Computed values

According to WC, orthorhombic Ge3Se4 (Pbam) has a density of states within about 0.4 eV of the Fermi energy of 0.248 states/eV per atom.
According to GGA-PBEsol, trigonal BAl5N4P2 (P3m1) has a density of states within about 0.4 eV of the Fermi energy of 0.095 states/eV per atom.
According to r²SCAN, trigonal HfNbRuN3 (P312) has a density of states within about 0.4 eV of the Fermi energy of 0.524 states/eV per atom.
According to r²SCAN, CoNiTe4 (P2/m) has a density of states within about 0.4 eV of the Fermi energy of 0.404 states/eV per atom.
According to r2SCAN+D3(BJ)-ATM, orthorhombic HfAuAgZn (Imm2) has a density of states within about 0.4 eV of the Fermi energy of 0.362 states/eV per atom.
According to HSE, orthorhombic BaCuGe3 (Fmm2) has a density of states within about 0.4 eV of the Fermi energy of 0.194 states/eV per atom.
According to OFR2, monoclinic CaLa2Ni2 (P2/m) has a density of states within about 0.4 eV of the Fermi energy of 0.858 states/eV per atom.
At the HSE06+D3(BJ) level, rhombohedral MgPt3Se8 (R-3m) shows a density of states within about 0.4 eV of the Fermi energy of 0.276 states/eV per atom, a second-order elastic constant C11 of 124.2 GPa, a second-order elastic constant C12 of 55.71 GPa, a second-order elastic constant C13 of 31.04 GPa, a second-order elastic constant C33 of 107.8 GPa and a second-order elastic constant C44 of -6.24 GPa.
At the r²SCAN level, cubic In4Te3N (Pm-3m) shows a density of states within about 0.4 eV of the Fermi energy of 0.390 states/eV per atom.
At the r2SCAN+rVV10 level, V3InC2 (P63/mmc) shows a density of states within about 0.4 eV of the Fermi energy of 0.594 states/eV per atom.
According to optB88-vdW, tetragonal Cu4Ag4Ge (I4/mmm) has a density of states within about 0.4 eV of the Fermi energy of 0.283 states/eV per atom.
At the vdW-DF3-opt1 level, cubic ZrCoZnIn (F-43m) shows a density of states within about 0.4 eV of the Fermi energy of 0.535 states/eV per atom.
According to TPSS, NaCl-type InTe has a density of states within about 0.4 eV of the Fermi energy of 0.425 states/eV per atom.
According to sX-LDA, GaBi (P4/nmm) (on the lattice of InBi) has a density of states within about 0.4 eV of the Fermi energy of 0.329 states/eV per atom.
According to MN15-L, orthorhombic CdPbGeO4 (Pmc21) has a density of states within about 0.4 eV of the Fermi energy of 0.094 states/eV per atom.
According to GAM, orthorhombic CaAg2Ge2 (Fmmm) has a density of states within about 0.4 eV of the Fermi energy of 0.370 states/eV per atom.
At the r2SCAN+rVV10 level, trigonal NbSn3S8 (P-3m1) shows a density of states within about 0.4 eV of the Fermi energy of 0.286 states/eV per atom.
According to r²SCAN, hexagonal Ti3GeN2 (P63/mmc) has a density of states within about 0.4 eV of the Fermi energy of 0.436 states/eV per atom.
According to DFT-LDA, cubic Hf4GeC3 (Pm-3m) has a density of states within about 0.4 eV of the Fermi energy of 0.165 states/eV per atom, a shear modulus (VRH average) of 145.4 GPa, an E_VRH of 356.4 GPa, a highest phonon frequency at q = 0 for the cell used in the calculation of 457.8 cm⁻¹, an alloy formation enthalpy from the Fm-3m parent compounds HfC and HfGe of 400.2 meV per atom and a Voigt-Reuss-Hill Poisson ratio ν_VRH of 0.226.
At the rVV10 level, trigonal SnMo3S2Se6 (P3m1) shows a density of states within about 0.4 eV of the Fermi energy of 0.209 states/eV per atom.
According to GAM, orthorhombic BaZn2AlSn (Fmm2) has a density of states within about 0.4 eV of the Fermi energy of 0.347 states/eV per atom.
According to r²SCAN, orthorhombic W2TiMoSe8 (Pmm2) has a density of states within about 0.4 eV of the Fermi energy of 0.292 states/eV per atom.
At the DFT-LDA level, monoclinic K3MgCoBiO6 (C2) shows a density of states within about 0.4 eV of the Fermi energy of 0.307 states/eV per atom, a spin polarization near EF of -95.37 % and a maximum atom-resolved spin moment of 2.651 μB.
According to PBEsol+SOC, trigonal Nb4S3Se5 (P3m1) has a density of states within about 0.4 eV of the Fermi energy of 0.729 states/eV per atom.